Simulation summary

* monoclinic MnFe2Ni3 (space group No. 10): MEAM (force field) volume 11.6 Å³ per atom